Computed values

HSE06 run on CaLa2TiO6 in R-3, #148 finished: calculated minimum direct band gap = 5.075 eV, median optical transition energy E_med = 9.667 eV
HSE06 run on FePTe in P21/c, #14 finished: calculated minimum direct band gap = 1.919 eV
PBEsol run on La2OSeF2 in R-3m, #166, at 12 GPa finished: calculated minimum direct band gap = 3.042 eV
HSEsol run on Ag2S3 in Fdd2, #43 finished: calculated minimum direct band gap = 1.959 eV
HSE06 run on Cs2H2Te in C2/c, #15, +2% biaxial strain in the (010) plane finished: calculated minimum direct band gap = 3.659 eV, strain energy = 1.038 meV per atom, direction-averaged in-plane stress σ_ip (positive for tension) = 0.237 GPa
revPBE0 run on Ac2HfN2Se2 in I4/mmm finished: calculated minimum direct band gap = 2.828 eV, median optical transition energy E_med = 7.388 eV
LDA run on Lu2ZnPtO6 in C2/m finished: calculated minimum direct band gap = 1.841 eV
SCAN+rVV10 run on CaSiP2O8 in C2/c finished: calculated minimum direct band gap = 6.639 eV